Calculated properties

## solid Sn3(Me)6S3, molecular solid crystallizing in P21/c, primitive cell containing 8 formula units
rev-vdW-DF2 results
lowest Γ-point optical phonon wavenumber: 1 cm^-1